First-principles data

r²SCAN gives SrCa2O3 (No. 164) a r2SCAN work of adhesion to Ag(111) of 0.41 J/m², a r2SCAN interface energy with Ag(111) of 1.19 J/m² and a wetting ratio Wad/2γ with Ag(111) (r²SCAN) of 0.23.